DFT results

| crystal | space group | theory | result |
|---|---|---|---|
| FeCoGa | P-3m1 | r²SCAN | modulus of elasticity in shear 48.3 GPa; Young's modulus of elasticity 131 GPa; negative ratio of transverse to axial strain 0.36; ρ 8.54 g/cc; bulk modulus under hydrostatic loading 156 GPa; universal elastic anisotropy index 12 |
| Mg1 Nb4 Pt5 | P4/mmm | r²SCAN | ε2^inter(3 eV) 16; ε2^inter(5 eV) 12 |
| Cl6 In2 La1 Na1 | R3 | r2SCAN+rVV10 | in-plane (ab) hole effective mass 7.5 m_e; hole effective mass along [001] 1.9 m_e |
| Sr2Ir4GeAs3 | P-4m2 | r²SCAN | plasma energy ħω_p 3.57 eV; root-mean-square Fermi velocity 5.32 ×10⁵ m/s; ρλ 21.4 ×10⁻¹⁶ Ω m²; minimum unscreened plasma frequency 1.91 eV; largest principal plasma frequency 4.16 eV; electrical resistivity times electron mean free path (ρ·λ) for transport along the best axis 15.8 ×10⁻¹⁶ Ω m² |
| SrYNiSe3 | C2/m | HSE | computed E_gap 1.30 eV |
| Eu3 In1 O1 | Pm-3m | r2SCAN+rVV10 | unscreened intraband plasma energy 2.67 eV; lowest plasmon excitation energy 8.72 eV; solar absorptance at zero transmittance 54 %; daylight transmission at 10 nm thickness 33 %; mean ε2 over 800–2500 nm (interband only, no Drude term) 15 |
| CuZnTe2 | R3m | r2SCAN+rVV10 | modulus of elasticity in shear 16.8 GPa; Young's modulus of elasticity 45.9 GPa; negative ratio of transverse to axial strain 0.37; ρ 6.09 g/cc; bulk modulus under hydrostatic loading 57.7 GPa; universal elastic anisotropy index 1.1 |
| Al2 C1 Rh1 Ti3 | Fd-3m | r²SCAN | unscreened intraband plasma energy 1.63 eV; lowest plasmon excitation energy 18.48 eV; solar absorptance at zero transmittance 45 %; daylight transmission at 10 nm thickness 28 %; mean ε2 over 800–2500 nm (interband only, no Drude term) 42 |